Simulation summary

According to ωB97X-D3(BJ), the precursor complex in the gas-phase ligand metathesis of SiF3CH3 with Al(CH3)3 giving SiF2(CH3)2 and Al(CH3)2F (singlet) has a Al-F distance (bond that the reaction forms) of 2.18 Å and a Al-F Mayer bond order (bond that the reaction forms) of 0.19. At the r2SCAN ΔSCF on r2SCAN+rVV10 geometries level, a Hf atom (bonded to 4 N, and to O and N of the surface) of intact adsorbed Hf(NMe2)4 on aminated (001) surface of monoclinic HfO2 with 3.8 bridging NH2 and 3.8 bridging OH groups per nm² (coverage 0.95 per nm²) (remark: not checked against measurements; the surface is metastable, as it has a lower form; at best metastable, as a reacted form is lower; less sure for a transition metal in a compound) shows a core-level Hf 4f7/2 binding-energy shift (relative to Hf bonded to 4 N in gaseous Hf(NMe2)4) of -0.29 eV, an initial-state part of the Hf 4f7/2 shift (relative to Hf bonded to 4 N in gaseous Hf(NMe2)4) of 0.66 eV and a final-state (screening) part of the Hf 4f7/2 shift (relative to Hf bonded to 4 N in gaseous Hf(NMe2)4) of -0.95 eV. According to transition-state theory on rev-vdW-DF2//r2SCAN+rVV10, the reaction N-H* + SiCl4 → N-SiCl3* + HCl (first ligand exchange) on β-Si3N4(0001) terminated with 6.0 NH2 and 6.0 NH groups per nm² (1.50 nm² cell) (remark: r2SCAN+rVV10 missed its lab check on barriers; a lower path may exist) has a log10 of the rate of crossing the barrier in s⁻¹ (from the gas at 1 Torr, per free site, 100 °C) of 0.8, a log10 of the rate of crossing the barrier in s⁻¹ (from the gas at 1 Torr, per free site, 200 °C) of 0.8, a log10 of the rate of crossing the barrier in s⁻¹ (from the gas at 1 Torr, per free site, 300 °C) of 0.9 and a log10 of the rate of crossing the barrier in s⁻¹ (from the gas at 1 Torr, per free site, 400 °C) of 0.9. According to rev-vdW-DF2, an ordered monolayer of the amine C18H39N (R-NH2 → RNH2*, R = octadecyl) on bare WC(0001), ending in W (5.47 molecules per nm², 2 per cell) has a number of gauche bonds in the tails of 0 per cell, a mean number of bonds to the surface of 1 per molecule and a mean bond length from the molecule's N to the surface's W of 2.34 Å. At the RPBE level, a single Sb adatom on bare CoSi2(111), ending in a Si-Co-Si trilayer (remark: the same calculation in r2SCAN+rVV10 missed its lab check on barriers) shows a hopping diffusion barrier in the easiest direction of 0.637 eV. According to optB86b-vdW on r2SCAN geometries, Sb diffusion via vacancies in cubic ZrC (Fm-3m) (on C's site, paired with a vacancy of C, rich limits set by the pure elements or spontaneous vacancies, ignoring other compounds) (remark: the same calculation in r2SCAN missed its lab check; diffusion in real samples may be far faster) has an activation energy of diffusion with equilibrium vacancies (Zr-rich) of 3.26 eV and an activation energy of diffusion with equilibrium vacancies (C-rich) of 4.45 eV. At the harmonic transition-state theory on optB88-vdW//rev-vdW-DF2 level, the reaction Al(CH3CH(CH2)CH3)3I* → Al(CH3CH(CH2)CH3)2I* + CH3CH(CH2)CH3* on Al/Cu-terminated θ-CuAl2(101) (remark: the same calculation in rev-vdW-DF2 missed its lab check on barriers; an earlier saddle may be higher; only an estimate, as no saddle converged) shows a log10 of the forward rate constant in s⁻¹ (200 °C) of 8.7, a log10 of the forward rate constant in s⁻¹ (300 °C) of 9.4, a log10 of the forward rate constant in s⁻¹ (400 °C) of 9.8 and a log10 of the backward rate constant in s⁻¹ (300 °C, per site at unit coverages) of 4.5. At the rev-vdW-DF2 level, an isolated In atom adsorbed on the basal plane of single-layer 1T-ZrS2 (remark: the same calculation in r2SCAN+rVV10 missed its lab check on metal adatoms) shows an adsorption energy from the free atom (negative if bound) of -2.552 eV. At the r2SCAN on r2SCAN+rVV10 geometries level, an O atom (in C4H13N2OV; bonded to H and V; accepting 2 H bonds from O) of the adsorbed product of the step O-V(NMe2)3* + H2O → O-V(NMe2)2(OH)* + HNMe2 (earlier: V(NMe2)4 binds at O-H and loses NMe2 as HNMe2) on α-cristobalite SiO2(101) surface with 4.9 single silanol groups per nm² (coverage 0.61 per nm²) (remark: the product may have lower forms) shows a Bader charge of O (ground state) of -1.27 e, a Bader charge of O (with the core hole, counting its charge) of -0.80 e and an adsorbate's gain of Bader electrons with the core hole (which overstates the charge transfer) of 0.16. At the r2SCAN on HSE06 geometries level, Cu replacing B in zinc-blende BN (charge 0, spin 1, about C2v symmetry, nucleus: N with 4 B at 1.55 to 1.57 Å, 4.02 Å from the atom with the most spin, mean of 4 alike) (remark: in a test radical the isotropic part was over 25% off the all-electron value) shows an isotropic ¹⁴N hyperfine coupling a of 2.54 MHz and an axial ¹⁴N hyperfine coupling b (A∥ = a + 2b) of 0.89 MHz. According to HISS, O_i point defect near the interface of a-Al2O3 on a-SiO2 (0.7 Å into the amorphous SiO2 from interface 2, bonded to 1 Al + 1 Si at charge +1, bonded to 1 Al + 1 Si at charge -2) (remark: one site in one model; the defect moves or rebonds away from this site; its depth differs with its charge; the same calculation in HSE06 missed its lab check) has an effective correlation energy U (charge 0) of 1.58 eV and an effective correlation energy U (charge -1) of 0.11 eV. According to optB88-vdW//rev-vdW-DF2, NiCl2* on Al/Ni-terminated NiAl(110) precovered with 7.5 Cl*/nm² (0.94 nm² cell) (remark: the same calculation in rev-vdW-DF2 missed its lab check on clean surfaces; an adsorbed state may be short-lived) has an adsorption energy (negative if bound) of -2.27 eV and a change in adsorption energy from the clean surface (positive if weaker) of 0.82 eV. According to ωB97X-D3(BJ), the transition state of the gas-phase silylation Ta((CH3)3CN)(N(CH3)2)3 + SiHCl3 → Ta((CH3)3CN)(N(CH3)2)2(SiCl3) + HN(CH3)2 (singlet path, step 1 of 2) has a magnitude of the imaginary frequency of 1314 cm-1 and a total Hirshfeld charge on the first reactant's atoms of 0.35 e. According to r2SCAN+rVV10, one N2 molecule in amorphous CaMgSi2O6 (at one cell's bottleneck, in a ring of 1 Ca, 1 Mg, 4 Si and 6 O atoms, centred 1.71 Å from the nearest atom of the undisturbed glass, closest contact N to Ca 2.47 Å, at the transition state) (remark: a learned potential made the glass; bonds of the glass change) has a Bader charge of the molecule of -0.09 e, a bond length in the molecule of 1.115 Å, a largest displacement of an atom of the glass of 1.00 Å and a strain energy of the glass of 1.45 eV. At the harmonic transition-state theory on r2SCAN+rVV10//rev-vdW-DF2 level, the reaction chd* → cyclo[CH2CHCHCHCHCH]* + H* on Ru(0001) precovered with 0.6 cymene per nm² (1.59 nm² cell, chd: 1,3-cyclohexadiene, cymene: p-cymene) (remark: the same calculation in rev-vdW-DF2 missed its lab check on clean surfaces' barriers; any barrier to entering the layer is left out; may be too fast, as any rise to the separated fragments isn't counted) shows a log10 of the reaction probability per collision from the gas (300 °C, if the layer doesn't block it) of 0.0. At the LDA + Kubo-Greenwood on PBEsol geometries level, Ta45C30N25 with an amorphous structure (melt-quenched, atoms at rest) (remark: the same calculation in r2SCAN missed its lab check on glasses; the true value may be far higher, owing to localization; some light atoms bonded to each other; a learned potential made the glass) shows a residual resistivity of 286 μΩ cm. At the DFT-r2SCAN level, the H_i–H_i center in cubic AlAs (charge 0, nearly D2d symmetry, atom: one of the defect's two H, with 1 H as neighbours) shows a single-atom (Einstein) wavenumber (stiffest axis, with all other atoms held) of 2818 cm-1, a single-atom (Einstein) wavenumber (middle axis, with all other atoms held) of 662 cm-1 and a single-atom (Einstein) wavenumber (softest axis, with all other atoms held) of 306 cm-1. According to r2SCAN molecular dynamics, a recoiling Se atom in WSe2 (2H polytype, bonded to 3 W, 150-atom cell at 0 K, at r2SCAN+rVV10's lattice, kicked along [-0.11 -0.89 1 -0.55], 104° from pointing at a bonded neighbour, on a line that passes 1.2 Å from the Se atom 4.9 Å ahead, one trajectory after a recoil of 11.9 eV) (remark: may be off, as a trajectory didn't conserve energy well) has a kinetic energy of the struck atom (at 60.92 fs) of 2.94 eV, a kinetic energy of the struck atom (at 95.43 fs) of 0.88 eV, a kinetic energy of the struck atom (at 139.47 fs) of 0.87 eV, a kinetic energy of the struck atom (at 206.97 fs) of 0.32 eV, a kinetic energy of the struck atom (at 311.97 fs) of 0.47 eV and a kinetic energy of the struck atom (at 461.97 fs) of 0.16 eV. At the DD-r2SCAN level, the point defect Ca_La in rhombohedral perovskite LaAlO3 (in its lowest form at each charge) (remark: rough, as the host's stress is far from linear; not checked against measurements) shows a relaxation volume (charge +1, Fermi level at the valence band top) of -1.0 Å³ and a relaxation volume (charge +1, Fermi level at the conduction band bottom) of -2.3 Å³. At the PBEsol on rescaled r2SCAN geometries level, the bound F–vacancy pair, with the vacancy on the Ni site, in cubic NiSi2 (Fm-3m) (F next to 2 Si, one Si atom moved from its own site to a site of Ni) (remark: not checked against measurements) shows a binding energy of interstitial F to the vacancy (positive if they attract, without zero-point energy) of 0.38 eV and a binding energy of interstitial F to the vacancy (positive if they attract, with zero-point energy from r2SCAN) of 0.36 eV. At the harmonic transition-state theory on rev-vdW-DF2 level, the reaction Ti(CH3)(Cp)* → Ti(Cp)* + CH3* on Si/Ti-terminated Ti5Si3(0001) (remark: this method missed its lab check on barriers; the program warned about an electronic state) shows a log10 of the forward rate constant in s⁻¹ (200 °C) of 6.2, a log10 of the forward rate constant in s⁻¹ (300 °C) of 7.5, a log10 of the forward rate constant in s⁻¹ (400 °C) of 8.4 and a log10 of the backward rate constant in s⁻¹ (300 °C, per site at unit coverages) of 0.6. At the ωB97X-D3(BJ) level, gaseous Co(tmeda)(CH3)Cl (tmeda: tetramethylethylenediamine) shows a dipole moment of 7.97 D. According to r2SCAN on HSE06 geometries, the Si_Al–N_i center in wurtzite AlN (P6_3mc) (charge +1, spin 1/2, about Cs symmetry, nucleus: N with 1 N at 1.35 Å, 1 Si at 1.70 Å and 3 Al at 2.17 to 2.24 Å, part of the defect and with the most spin) (remark: in a test radical the isotropic part was over 25% off the all-electron value) has an isotropic ¹⁴N hyperfine coupling a of 28.7 MHz and an axial ¹⁴N hyperfine coupling b (A∥ = a + 2b) of 25.5 MHz. At the LAK on r2SCAN geometries level, a Zn atom (bonded to 4 O; 2.62 Å from the defect) at interstitial H (charge -1; as a hydroxyl; nearest metals Zn at 2.6 Å, In at 2.7 Å, In at 3.0 Å, In at 3.1 Å and In at 3.1 Å) in amorphous 2:1:1 indium-gallium-zinc oxide (remark: such values missed their lab check; a learned potential made the glass; metals trap two of the electrons, and in HSE06 such forms are almost never as stable as charge +1; includes a lasting rearrangement of the glass) shows a quadrupole coupling C_Q of ⁶⁷Zn of 18.5 MHz. According to DFT-HSE06, H_i in a-In-Si-O (In:Si = 14:1) (mean over sites) (remark: a learned potential made the glass; probably too shallow; leaves out levels buried in the valence band, so may be too shallow) has a filled Kohn-Sham level of H relative to the conduction band minimum (charge -1) of -1.50 eV. At the PBEsol on HSE06 geometries level, the Li_Ga–Si_Ga center in beta-Ga2O3 (charge 0, spin 1/2, on the Ga site with 4 O at a mean 1.84 Å and the Ga site with 4 O at a mean 1.84 Å, about C1 symmetry, nucleus: Ga with 4 O at 1.83 to 1.86 Å, 3.3 Å from the atom with the most spin) (remark: the isotropic part lacks core polarization) shows an isotropic ⁶⁹Ga hyperfine coupling a of -19.0 MHz and an axial ⁶⁹Ga hyperfine coupling b (A∥ = a + 2b) of 0.65 MHz. At the LC-ωPBE-D3(BJ)/SMD//B3LYP-D4 with no outer waters level, the aqueous conversion of [Ge(H3SiO4)2(OH)3]⁻ (trigonal bipyramidal, singlet, ligand bound by 2 O, protonated at O ×6) to [Ge(H2SiO4)(H3SiO4)(OH)2]⁻ (tetrahedral, singlet, ligand bound by 2 O, protonated at O ×5) (balanced by liquid water; ligand, in any protonation state: silicate) (remark: not checked against measurements) shows a standard Gibbs energy change at 25 °C of -1.2 kJ/mol. According to DFT-HSE06, Hf on Al's site next to Hf on Al's site in alpha-Al2O3 (R-3c) (in its lowest form at each charge) (remark: the supercell may bias an open shell's anisotropy; not checked against measurements) has a lowest principal value of the elastic dipole (positive if it expands the crystal) (charge -1, Fermi level at the valence band top) of 30.0 eV, a middle principal value of the elastic dipole (positive if it expands the crystal) (charge -1, Fermi level at the valence band top) of 40.5 eV and a highest principal value of the elastic dipole (positive if it expands the crystal) (charge -1, Fermi level at the valence band top) of 52.4 eV. At the r2SCAN-D4//ωB97X-D3(BJ) level, the gas-phase dissociative electron attachment e⁻ + Sb(NEtMe)2(OH) → Sb(NEtMe)2⁻ + OH (remark: not checked against measurements) shows a thermochemical threshold energy at 0 K of 2.54 eV. At the r2SCAN+rVV10 level, an isolated Ir adatom on Ag(111) under 3% biaxial tensile strain (remark: not checked against measurements; functionals disagree on its spin) shows a hopping diffusion barrier in the easiest direction of 0.030 eV. At the PBEsol + Kubo-Greenwood level, rhenium atoms randomly occupying tungsten lattice sites in cubic W (Im-3m) (25.0 per 100 lattice sites, atoms at rest, averaged over directions) (remark: spin-orbit coupling, which is left out, would probably raise it) shows a residual resistivity of 12.7 μΩ cm and a residual resistivity per defect concentration of 0.51 μΩ cm per % of sites. According to r2SCAN-D4//ωB97X-D3(BJ), the vapor-phase ligand metathesis of AlH(CH3)2 with SiF4 giving AlH(CH3)F and SiF3CH3 (remark: not checked against measurements) has a reaction enthalpy at 298 K of -67.3 kJ/mol.